Calculated properties

Formula, System, Method, Remark, "log10 of the surface-layer thickness–diffusivity product for mass transport (δD, cm^3 s^-1), 100 °C, along [100], at exact stoichiometry", "log10 of the surface-layer thickness–diffusivity product for mass transport (δD, cm^3 s^-1), 300 °C, along [100], at exact stoichiometry", "log10 of the surface-layer thickness–diffusivity product for mass transport (δD, cm^3 s^-1), 400 °C, along [100], at exact stoichiometry"
silicon vacancy on the silicon-terminated (011) face of IrSi in the MnP structure, "bulk-terminated, minimum-surface-energy termination", RPBE + transition-state theory with r2SCAN vibrations, "the same calculation in r2SCAN missed its lab check on pure metals' adatoms; the perfect crystal would probably distort at 0 K; a lower path may exist; the crystal distorts easily, so it may depend on the cell; may not be converged with the cell's size", -53.3, -37.5, -33.1